According to r2SCAN, TaRh3 (space group R-3m) has a reflectance (450 nm) of 62 %, a reflectance (550 nm) of 54 %, a reflectance (633 nm) of 52 % and a reflectance (650 nm) of 52 %.
According to r2SCAN+rVV10, Ti$_3$InS$_6$ (space group P$\bar{3}$m1) has a reflectance (450 nm) of 33 %, a reflectance (550 nm) of 41 %, a reflectance (633 nm) of 44 % and a reflectance (650 nm) of 43 %.
At the r2SCAN level, In$_2$Zn$_2$Mg$_7$ (space group C2/m) shows a reflectance (450 nm) of 87 %, a reflectance (550 nm) of 86 %, a reflectance (633 nm) of 85 % and a reflectance (650 nm) of 85 %.
At the r2SCAN level, BaAg2GaGe (space group P4/nmm) shows a reflectance (450 nm) of 34 %, a reflectance (550 nm) of 61 %, a reflectance (633 nm) of 63 % and a reflectance (650 nm) of 64 %.